We ran rev-vdW-DF2 on a neutral Ba vacancy in Ba2As [Fm-3m] (24-atom cell) and found that its density of states within about 0.4 eV of the Fermi level is 0.648 states/eV per atom.
We ran SOGGA11 on H_i⁰ in tetragonal TaW7 intermetallic [No. 115] (32-atom supercell) and found that its density of states within about 0.4 eV of the Fermi level is 0.467 states/eV per atom.
When trigonal PdNiIn2Bi intermetallic [No. 156] is calculated with SCAN+rVV10, the density of states within about 0.4 eV of the Fermi level is 0.478 states/eV per atom.
We ran HSE on cubic ScNi4Au intermetallic [No. 216] and found that its density of states within about 0.4 eV of the Fermi level is 0.515 states/eV per atom.
When Pb substituting for Cr (14-fold site) in Cr [Pm-3n] (1 in 32) is calculated with HISS, the density of states within about 0.4 eV of the Fermi level is 0.430 states/eV per atom.
When Sc5AsTe5 [C2/m] is calculated with r2SCAN+SOC, the density of states within about 0.4 eV of the Fermi level is 0.391 states/eV per atom.
We ran HSE03 on monoclinic indium(I) selenide (In2Se) [No. 12] and found that its density of states within about 0.4 eV of the Fermi level is 0.165 states/eV per atom.
We ran r²SCAN on monoclinic ordered InAs0.2Sb0.8 [No. 12] and found that its density of states within about 0.4 eV of the Fermi level is 0.518 states/eV per atom.